According to PBEsol, K2TeBr4 in I4/mmm has a mean electron mass of 0.54 m_e.
At the mBEEF level, Ba2SnTeS6 in Pmn2_1 shows a mean electron mass of 0.61 m_e.
At the PBEsol level, B4AsP3 in P-43m shows a mean electron mass of 0.37 m_e.
According to r²SCAN, CuAgAu2Ga4O8 in C2/m has a mean electron mass of 0.57 m_e.
According to r²SCAN+D3(BJ), Hf3S5Te in P31m has a mean electron mass of 0.59 m_e.
At the r²SCAN+D3(BJ) level, a two-dimensional structure of Re2SSeTe2 in P-1 (3-layer) (remark: doubtful) shows a mean electron mass of 1.48 m_e.
According to rev-vdW-DF2, Sn2PtS4Se2 in Cm (remark: doubtful) has a mean electron mass of 0.66 m_e.
According to LDA, Al6As5N in P31m has a mean electron mass of 0.13 m_e.
At the MS2 level, Be2Cu4SnGeS8 in C2 shows a mean electron mass of 0.23 m_e.
According to PBEsol, GaAl2P3 in Cc (remark: doubtful) has a mean electron mass of 0.33 m_e.
According to r²SCAN, Be4SiC3N8 in C2 has a mean electron mass of 0.40 m_e.
At the HLE16 level, YAlO3 in Pnma shows a mean electron mass of 2.15 m_e.